crystal & space group & system & functional & bond length H-O (the shortest at the defect, 100-site cell, one k-point) [Å] & distance H···O (to the nearest acceptor that the defect's H faces, 100-site cell, one k-point) [Å] \\
\hline
theta-Al₂O₃ & C2/m & Ga–H complex (Ga_Al–Hᵢ), C1-symmetric defect with net charge +1 & PBEsol at r2SCAN's lattice & 1.155 & 1.263 \\